{"formula": "reaction Ir(EtCp)(CO)2* + O* → Ir(CO)2* + cyclo[C(CH2CH3)(O)CHCHCHCH]* on Ir(111)", "xc": "harmonic transition-state theory on rev-vdW-DF2", "remark": "this method missed its lab check on barriers; an adsorbate's ring lies on the surface, and has nearly left its metal; the saddle is only one stage's, and another may be higher; a lower path, on which other bonds change too, may exist; a much lower path may exist; DFT didn't follow the whole path", "log10 of the forward rate coefficient in s⁻¹ per surface site at 200 °C, for unit coverages of the reactants": -2.6, "log10 of the forward rate coefficient in s⁻¹ per surface site at 300 °C, for unit coverages of the reactants": 0.2, "log10 of the forward rate coefficient in s⁻¹ per surface site at 400 °C, for unit coverages of the reactants": 2.1}
{"formula": "reaction Rh(EtCp)(cod)* → Rh(cod)* + (EtCp)* on Rh(111) precovered with 1.3 (EtCp) per nm²", "case": "1.57 nm² cell, cod: 1,5-cyclooctadiene", "xc": "harmonic transition-state theory on RPBE//rev-vdW-DF2", "remark": "the path may rise further; only an estimate, as no saddle converged; may be too fast, as any rise to the separated fragments isn't counted; the reactant is unbound in this method, so this means little", "log10 k_f(200 °C) in s⁻¹": -2.3, "log10 k_f(300 °C) in s⁻¹": 0.3, "log10 k_f(400 °C) in s⁻¹": 2.1}
{"formula": "the reaction Ru(CH3)Cp(CO)2* → RuCp(CO)2* + CH3* on Ru(0001) precovered with 10.1 O per nm²", "case": "1.59 nm² cell", "xc": "harmonic transition-state theory on RPBE//rev-vdW-DF2", "remark": "may be too fast, as any rise to the separated fragments isn't counted; the reactant is unbound in this method, so this means little", "log10 k_f(200 °C) in s⁻¹": 13.0, "log10 k_f(300 °C) in s⁻¹": 13.1, "log10 k_f(400 °C) in s⁻¹": 13.1}